First-principles data

## trirutile-type NiTa₂O₆, vanadium replacing Ni, 1 in 4
HISS results
calculated largest energy gap near the Fermi level: 2.586 eV
calculated HOMO-LUMO gap: 2.091 eV
total magnetic moment per cell: 9 μ_B
largest single-site spin moment (m_max): 2.345 μ_B

## pseudowollastonite-type SrSiO₃, H replacing O (site 4 of 5), 1 in 18
BEEF-vdW results
calculated largest energy gap near the Fermi level: 4.967 eV
calculated HOMO-LUMO gap: 0.000 eV

## α-UH₂O₄
hybrid DFT (HSE06) results
calculated largest energy gap near the Fermi level: 3.811 eV
calculated HOMO-LUMO gap: 3.811 eV

## KPuCO₅ (No. 194), neutral vacancy on the O sublattice (1-fold site), 48-atom cell
hybrid DFT (HSE06) results
remark: doubtful
calculated largest energy gap near the Fermi level: 1.691 eV

## In₂TiO₅ (No. 63), F replacing O (2-fold site), 1 in 30
r2SCAN+D3(BJ) results
calculated largest energy gap near the Fermi level: 3.052 eV
calculated HOMO-LUMO gap: 0.000 eV

## BeZn₃Se₄ (No. 160), Sb replacing Se (site 4 of 4), 1 in 16
hybrid DFT (HSE06) results
remark: doubtful: the run may have ended in a false, metastable or unconverged electronic or spin state
calculated largest energy gap near the Fermi level: 1.706 eV
total magnetic moment per cell: 0.000 μ_B
largest single-site spin moment (m_max): 0.000 μ_B

## B7P4AsSb2 (Cm), neutral Sb vacancy (site 1 of 2), 28-atom cell
hybrid DFT (HSE06) results
calculated largest energy gap near the Fermi level: 0.298 eV
calculated HOMO-LUMO gap: 0.298 eV
total magnetic moment per cell: 1 μ_B
largest single-site spin moment (m_max): 0.213 μ_B

## CdZn₄Se₄Te (No. 8)
HSE12 results
calculated largest energy gap near the Fermi level: 0.941 eV
calculated HOMO-LUMO gap: 0.941 eV

## AlBN₂ (No. 115)
MS1 results
calculated largest energy gap near the Fermi level: 3.207 eV
calculated HOMO-LUMO gap: 3.207 eV

## LaSAt (No. 166), neutral La self-interstitial, 24-atom cell
r2SCAN+rVV10 results
calculated largest energy gap near the Fermi level: 2.350 eV
calculated HOMO-LUMO gap: 0.000 eV

## Hg₂ZnSeTe₂ (No. 156), neutral vacancy on the Se sublattice, 24-atom cell
HISS results
calculated largest energy gap near the Fermi level: 0.940 eV
calculated HOMO-LUMO gap: 0.940 eV

## LiZn₂GaSe₄ (No. 121), Sn replacing Ga, 1 in 4
PBE0 results
calculated largest energy gap near the Fermi level: 1.480 eV
calculated HOMO-LUMO gap: 0.000 eV

## ordered FrCl₀.₂₅Br₀.₇₅ (No. 221)
DD-r2SCANH results
calculated largest energy gap near the Fermi level: 6.948 eV
calculated HOMO-LUMO gap: 6.948 eV

## HfPtS2Se2 (P3m1), Te substituting for Se (next to 3 Pt), 1 in 8
r2SCAN0 results
calculated largest energy gap near the Fermi level: 1.677 eV
calculated HOMO-LUMO gap: 1.677 eV

## Mg2PbSnSe4 (Pmm2), neutral Se vacancy (site 2 of 4), 32-atom cell
PBEsol0 results
calculated largest energy gap near the Fermi level: 1.204 eV
calculated HOMO-LUMO gap: 1.204 eV

## ZrGeO₄ (No. 88), Zn replacing Ge, 1 in 4
HISS results
remark: doubtful: the cell isn't fully relaxed
calculated largest energy gap near the Fermi level: 3.438 eV
calculated HOMO-LUMO gap: 2.703 eV
total magnetic moment per cell: 2 μ_B
largest single-site spin moment (m_max): 0.786 μ_B